DFT results

When the first intermediate in the aqueous cleavage of the Ge-O bond of Ge(OH)3-OH by H2O2 (keeping its O-O bond) (3 further explicit waters, etchant at 1 mol/L, associative path; at this point: adduct) is calculated with B3LYP-D4/C-PCM, the Ge–O distance to the leaving group is 1.889 Å.
When the first TS on the Ge–O cleavage pathway for F⁻ attack on the GeO$_2$ model cluster GeCl$_3$-OGeH$_3$ in aqueous solution (3 further explicit waters, etchant at 1 mol/L, associative path; at this point: Ge-F forms) is calculated with B3LYP-D4/C-PCM, the Ge–O distance to the leaving group is 1.733 Å, the abs(ν$_{imag}$) is 48 1/cm, the forming Ge–F bond distance is 3.102 Å and the ∠(incoming group···central atom–leaving group) is 73 deg.
When the third transition state in the aqueous cleavage of the Ge-O bond of Ge(OH)3-OGeH3 (a cluster model of GeO2) by H2O2 (keeping its O-O bond) (3 further explicit waters, etchant at 1 mol/L, associative path; at this point: H transfer) is calculated with B3LYP-D4/C-PCM, the Ge–O distance to the leaving group is 1.881 Å and the abs(ν$_{imag}$) is 182 1/cm.
We ran B3LYP-D4/C-PCM on the second transition state in the aqueous cleavage of the Ge-O bond of Ge(OH)3-OSiH3 (a cluster model of SiGe's oxide) by HF2⁻ (3 further explicit waters, etchant at 1 mol/L, associative path; at this point: Ge-O breaks and H transfer) and found that its Ge–O distance to the leaving group is 2.766 Å and its abs(ν$_{imag}$) is 56 1/cm.
When the first intermediate in the aqueous cleavage of the Ge-O bond of Ge(OH)3-OGe(OH)3 (a cluster model of GeO2) by NH2OH (by its O) (3 further explicit waters, etchant at 1 mol/L, associative path; at this point: adduct) is calculated with B3LYP-D4/C-PCM, the Ge–O distance to the leaving group is 1.799 Å.
When the fourth transition state in the aqueous cleavage of the Ge-O bond of Ge(OH)F2-OGe(OH)3 (a cluster model of GeO2) by acid hydrolysis with H3O⁺ (3 further explicit waters, etchant at 1 mol/L, associative path; at this point: Ge-O breaks and H transfer) is calculated with B3LYP-D4/C-PCM, the Ge–O distance to the leaving group is 2.811 Å and the abs(ν$_{imag}$) is 66 1/cm.
When the second TS in the Ge-O bond-breaking reaction of the GeO$_2$ model cluster Ge(OH)$_2$F-OGe(OH)$_3$ with HF$_2$⁻(aq) (3 further explicit waters, etchant at 1 mol/L, associative path; at this point: Ge-F forms and H transfer) is calculated with B3LYP-D4/C-PCM, the Ge–O distance to the leaving group is 1.845 Å, the abs(ν$_{imag}$) is 83 1/cm, the forming Ge–F bond distance is 2.647 Å and the ∠(incoming group···central atom–leaving group) is 77 deg.
We ran B3LYP-D4/C-PCM on the fourth intermediate in the aqueous cleavage of the Ge-O bond of Ge(OH)F2-OGe(OH)3 (a cluster model of GeO2) by HF (3 further explicit waters, etchant at 1 mol/L, associative path; at this point: adduct) and found that its Ge–O distance to the leaving group is 2.141 Å.
When the first intermediate in the cleavage of the Ge–O bond of the GeO$_2$ cluster model GeCl$_3$-OGeH$_3$ by OH⁻ in water (3 further explicit waters, etchant at 1 mol/L, associative path; at this point: adduct) is calculated with B3LYP-D4/C-PCM, the Ge–O distance to the leaving group is 1.777 Å.
When the first TS on the Ge–O cleavage pathway for F⁻ attack on the GeO$_2$ model cluster Ge(OGeH$_3$)(OH)$_2$-OGeH$_3$ in aqueous solution (3 further explicit waters, etchant at 1 mol/L, associative path; at this point: Ge-F forms) is calculated with B3LYP-D4/C-PCM, the Ge–O distance to the leaving group is 1.764 Å, the abs(ν$_{imag}$) is 80 1/cm, the forming Ge–F bond distance is 2.552 Å and the ∠(incoming group···central atom–leaving group) is 83 deg.
We ran ωB97X-D3(BJ) on gaseous Ge(OMe)2⁻ (doublet, anion of: dimethoxogermanium) and found that its r(Ge-O) (center to ligand) is 1.888 Å and its oxygen–germanium–oxygen angle is 96 deg.
When the intermediate in the aqueous cleavage of the Ge-O bond of GeH3-OH by HCl (3 further explicit waters, etchant at 1 mol/L, its parts already together, associative path; at this point: adduct) is calculated with B3LYP-D4/C-PCM, the Ge–O distance to the leaving group is 2.321 Å, the new Ge–Cl bond length is 2.381 Å and the new bond–leaving group bond angle is 177 deg.
When the fourth transition state in the aqueous cleavage of the Ge-O bond of GeCl(OH)2-OGeH3 (a cluster model of GeO2) by F⁻ (3 further explicit waters, etchant at 1 mol/L, associative path; at this point: Ge-O breaks) is calculated with B3LYP-D4/C-PCM, the Ge–O distance to the leaving group is 2.498 Å and the abs(ν$_{imag}$) is 84 1/cm.
When the first intermediate in the aqueous cleavage of the Ge-O bond of Ge(OH)F2-OGe(OH)3 (a cluster model of GeO2) by water (3 further explicit waters, in pure water, associative path; at this point: adduct) is calculated with B3LYP-D4/C-PCM, the Ge–O distance to the leaving group is 1.770 Å.
We ran B3LYP-D4/C-PCM on the GeO$_2$ cluster model Ge(OH)$_2$F-OGe(OH)$_3$ in the intermediate state of its Ge–O bond-breaking reaction with OH⁻ in water (3 further explicit waters, etchant at 1 mol/L, associative path; at this point: adduct) and found that its Ge–O distance to the leaving group is 1.878 Å.
We ran B3LYP-D4/C-PCM on transition state 2 of the aqueous-phase GeCl(OH)$_2$-OGeH$_3$ + H$_3$PO$_4$ reaction (Ge–O scission, cluster model of GeO$_2$) (3 further explicit waters, etchant at 1 mol/L, associative path; at this point: H transfer) and found that its Ge–O distance to the leaving group is 1.836 Å and its abs(ν$_{imag}$) is 340 1/cm.
We ran B3LYP-D4/C-PCM on transition state 2 of the aqueous-phase Ge(OH)$_2$F-OGe(OH)$_3$ + HCl reaction (Ge–O scission, cluster model of GeO$_2$) (3 further explicit waters, etchant at 1 mol/L, its parts already together, associative path; at this point: H transfer) and found that its Ge–O distance to the leaving group is 1.929 Å and its abs(ν$_{imag}$) is 436 1/cm.
We ran B3LYP-D4/C-PCM on the first transition state in the aqueous cleavage of the Ge-O bond of Ge(OH)3-OSiH3 (a cluster model of SiGe's oxide) by HF2⁻ (3 further explicit waters, etchant at 1 mol/L, associative path; at this point: Ge-F forms) and found that its Ge–O distance to the leaving group is 1.802 Å, its abs(ν$_{imag}$) is 88 1/cm, its forming Ge–F bond distance is 2.483 Å and its ∠(incoming group···central atom–leaving group) is 172 deg.
We ran ωB97X-D3(BJ) on gaseous Ge(OH)2⁺ (doublet, cation of: dihydroxogermanium) and found that its r(Ge-O) (center to ligand) is 1.716 Å and its oxygen–germanium–oxygen angle is 110 deg.
We ran B3LYP-D4/C-PCM on the first transition state in the aqueous cleavage of the Ge-O bond of Ge(OH)3-OSi(OH)3 (a cluster model of SiGe's oxide) by H3PO4 (3 further explicit waters, etchant at 1 mol/L, associative path; at this point: Ge-O forms) and found that its Ge–O distance to the leaving group is 1.775 Å, its abs(ν$_{imag}$) is 91 1/cm, its forming Ge–O bond distance is 2.381 Å and its ∠(incoming group···central atom–leaving group) is 83 deg.
We ran B3LYP-D4/C-PCM on transition state 3 of the GeCl(OH)$_2$-OGeH$_3$ + OH⁻ reaction in water (Ge–O scission pathway, cluster model of GeO$_2$) (3 further explicit waters, etchant at 1 mol/L, associative path; at this point: Ge-O breaks) and found that its Ge–O distance to the leaving group is 2.358 Å and its abs(ν$_{imag}$) is 95 1/cm.
When the third transition state in the aqueous cleavage of the Ge-O bond of Ge(OH)F2-OGe(OH)3 (a cluster model of GeO2) by HF with H3O⁺ (3 further explicit waters, etchant at 1 mol/L, its parts already together, associative path; at this point: H transfer) is calculated with B3LYP-D4/C-PCM, the Ge–O distance to the leaving group is 1.919 Å and the abs(ν$_{imag}$) is 422 1/cm.
When the first intermediate in the aqueous cleavage of the Ge-O bond of Ge(OH)2F-OSiH3 (a cluster model of SiGe's oxide) by F⁻ (3 further explicit waters, etchant at 1 mol/L, associative path; at this point: adduct) is calculated with B3LYP-D4/C-PCM, the Ge–O distance to the leaving group is 1.789 Å.
When the protonolysis reaction GeCl$_4$(g) + HCOOH(g) → GeCl$_3$OCHO(g) + HCl(g) is calculated with ωB97X-D3(BJ), the length of the newly formed Ge–O bond in the first product is 1.80 Å, the Ge-O Mayer BO (bond formed, product 1) is 1.01, the q$_{Hirshfeld}$(Ge) in product 1 is 0.49 e, the interatomic distance R(H-Cl) of the newly created bond in the second product is 1.28 Å and the second-product Mayer bond order for the newly created H–Cl bond is 0.99.